First-principles data

## glassy Ta3N5, reaction Ta-N + HF → Ta-F + H-N of one molecule with one Ta-N bond, single 2.08 Å bond picked for low TS energy, attacked Ta 6-fold coordinated by N, leaving N 3-fold coordinated by Ta with its other bonds at 90° and 100° to this one
r2SCAN on r2SCAN+rVV10 geometries results
remark: the same calculation in r2SCAN+rVV10 missed its lab check on reaction energies; a learned potential made the glass; the search is unsure in glasses with a metal; the molecule falls apart with no barrier; the attacked bond doesn't fully break
net reaction energy E_rxn (reference: molecule in vacuum and empty glass matrix, negative values favorable): -1.11 eV

## amorphous TiO2 with 4.1×10¹⁴ OH/cm², reaction C4H9S* + H* → BuSH at a full inhibitor layer of butanethiol (bound by BuSH + OH* → C4H9S* + H2O; 2.7 per nm²), 1.46 nm² of surface per supercell
transition-state theory on rev-vdW-DF2//r2SCAN+rVV10 results
remark: r2SCAN+rVV10 missed its lab check on layers' densities and losses; a higher saddle may lie on the way; one patch of a glass that a learned potential made; the loss may only thin the layer; the reference surface relaxed to a lower form
common logarithm of the net per-site reaction rate in s⁻¹ at 150 °C, competition from other reactions ignored: 4.8
common logarithm of the net per-site reaction rate in s⁻¹ at 250 °C, competition from other reactions ignored: 6.3
common logarithm of the net per-site reaction rate in s⁻¹ at 350 °C, competition from other reactions ignored: 7.3
common logarithm of the net per-site reaction rate in s⁻¹ at 450 °C, competition from other reactions ignored: 8.1

## gaseous GaMe2(nPr), name: dimethyl(propyl)gallium
PBE0-D3(BJ)//ωB97X-D3(BJ) results
remark: not checked against measurements; the ion is at best metastable
adiabatic EA: -0.07 eV
VDE (anion): 0.70 eV

## IrAl (space group Pm-3m), Al-site vacancy
PBEsol results
remark: the same calculation in r2SCAN missed its lab check on diffusion in compounds; pairs of vacancies form at almost no cost in this crystal
effective E_f of the defect in stoichiometric material at 300 °C: 0.12 eV